First-principles data

formula	symmetry	system	functional	result
Fe9O10	P-1, No. 2	face: (2 -2 1)	r²SCAN+U	overpotential of oxygen evolution 0.79 V; free energy of the step from OH to O 2.02 eV; free energy of adsorbed OH 0.49 eV
Tb2CrSbO7	Imma, No. 74	face: (1 0 1)	r²SCAN+U	overpotential of oxygen evolution 0.35 V; free energy of the step from OH to O 1.58 eV; free energy of adsorbed OH 1.23 eV
MnFe3O5	Cmcm, No. 63	u: Mn 0	r²SCAN+U with 0 eV on Mn	overpotential of oxygen evolution 0.91 V; free energy of the step from OH to O 2.14 eV; free energy of adsorbed OH 0.02 eV
Fe2GeO4	Fd-3m, No. 227	u: Fe 2.6	r²SCAN+U with 2.6 eV on Fe	overpotential of oxygen evolution 0.59 V; free energy of the step from OH to O 1.82 eV; free energy of adsorbed OH 0.39 eV
Ni2V2O7	P21/c, No. 14	u: Ni 5	r²SCAN+U with 5 eV on Ni	overpotential of oxygen evolution 1.15 V; free energy of the step from OH to O 2.35 eV; free energy of adsorbed OH 2.38 eV
V4O7	P-1	u: V 3	r²SCAN+U with 3 eV on V	overpotential of oxygen evolution 1.28 V; free energy of the step from OH to O 0.67 eV; free energy of adsorbed OH 0.77 eV
Fe4Ti2O9	P1, No. 1	-	r²SCAN+U	overpotential of oxygen evolution 1.30 V; free energy of the step from OH to O 2.53 eV; free energy of adsorbed OH 0.23 eV
NiSn(BO3)2	P2/c, No. 13	-	r²SCAN+U	overpotential of oxygen evolution 0.94 V; free energy of the step from OH to O 2.17 eV; free energy of adsorbed OH 2.17 eV; distance from 1.6 eV of the free energy of the step from OH to O 0.57 eV
Mn2TiO4	P4322, No. 95	face: (0 0 1), u: Mn 0	r²SCAN+U with 0 eV on Mn	overpotential of oxygen evolution 0.46 V; free energy of the step from OH to O 1.62 eV; free energy of adsorbed OH 0.22 eV
La2MnTiO6	P21/c, No. 14	face: (0 1 0)	r²SCAN+U	overpotential of oxygen evolution 1.13 V; free energy of the step from OH to O 1.08 eV; free energy of adsorbed OH -0.47 eV
CoPt3O6	Cmmm, No. 65	u: Co 4.5	r²SCAN+U with 4.5 eV on Co	overpotential of oxygen evolution 0.79 V; free energy of the step from OH to O 2.02 eV; free energy of adsorbed OH 0.55 eV
wolframite-type MnMoO4	-	u: Mn 0.2	r²SCAN+U with 0.2 eV on Mn	overpotential of oxygen evolution 0.57 V; free energy of the step from OH to O 1.80 eV; free energy of adsorbed OH 0.88 eV
wolframite NiWO4	-	u: Ni 0.9	r²SCAN+U with 0.9 eV on Ni	overpotential of oxygen evolution 0.81 V; free energy of the step from OH to O 2.04 eV; free energy of adsorbed OH 1.84 eV
Lu2V2O7	C2/m	-	r2SCAN	overpotential of oxygen evolution 1.10 V; free energy of the step from OH to O 1.05 eV; free energy of adsorbed OH 0.24 eV; distance from 1.6 eV of the free energy of the step from OH to O 0.55 eV